DD-PBE0 on HSE06 geometries run on 4H-SiC (P63mc), Al on Si's site next to O on C's site, 4H polytype, charge 0, spin 1/2, on the hexagonal site of C and the quasi-cubic site of Si, about C1 symmetry, nucleus: C with 4 Si at 1.85 to 1.88 Å, 1.85 Å from the atom with the most spin finished: A_iso(¹³C) = 2.58 MHz, ¹³C anisotropic hyperfine parameter b (A∥ = a + 2b) = 3.67 MHz, spin-up minus spin-down electron count in the atom's Voronoi cell = 0.041 electrons
DD-PBE0 on HSE06 geometries run on C (Fd-3m), Au on C's site, charge +1, spin 1, about C3v symmetry, nucleus: C with 4 C at 1.49 to 1.57 Å, 2.6 Å from the atom with the most spin, mean of 6 alike finished: A_iso(¹³C) = -5.09 MHz, ¹³C anisotropic hyperfine parameter b (A∥ = a + 2b) = 0.84 MHz, spin-up minus spin-down electron count in the atom's Voronoi cell = 0.013 electrons